Task: estimate the transition-state theory on r²SCAN+rVV10 (no better than guessing on published processes) result for the initial uptake of Mo(CO)6 with no inhibitor on bare NiAl(110) versus amorphous SiO2 with 4.1 OH per nm² (precursor at 10 Pa) (remark: this method missed its lab check on sticking probabilities; first steps on ideal surfaces, not a film's selectivity; one patch of a glass that a learned potential made; the limits are for a further step that takes 1 s or no time; the slab has a lower form; this approach missed its lab check on selectivity).
Answer: lower end of the estimated range of log10 of the NiAl(110) versus SiO2 uptake-rate ratio at 350 °C 4.6 and log10 of the NiAl(110)/SiO2 uptake rate ratio, upper limit, at 350 °C 7.9